Calculated properties

- α-quartz SiO2 (space group No. 154), B at an interstitial site (B_i), charge -1, atom: Si with 3 O at 1.63 to 1.65 Å and 1 B at 1.96 Å, 2.0 Å from the defect: r2SCAN ΔSCF (remark: such values missed their lab check; the frozen core may make Si's shifts 10 to 20% too large) core-level Si 2p binding-energy shift (relative to the perfect crystal) -2.31 eV, initial-state part of the Si 2p shift (relative to the perfect crystal) -1.91 eV, final-state (screening) part of the Si 2p shift (relative to the perfect crystal) -0.40 eV